DFT results

## Mo(110) on Ca-ended CaTiO3(010) (orthorhombic perovskite structure)
r2SCAN+rVV10 results
remark: this method failed a lab check: a work of adhesion's change between two substrates
reversible work per unit area to separate the interface into two free surfaces: 1.38 J/m2
work of adhesion (capped at twice the metal surface energy): 1.38 J/m2
Young's contact angle: 126 deg

## Cu$_3$NbSe$_4$(110) [P$\bar{4}$3m] with a MgAl$_2$O$_4$(110) [Fd$\bar{3}$m] overlayer
r2SCAN+rVV10 results
work per unit area to separate the interface into two free surfaces: 0.981 J/m2
minimum atom–atom distance between film and substrate: 1.93 Å
interface dipole potential: 0.658 eV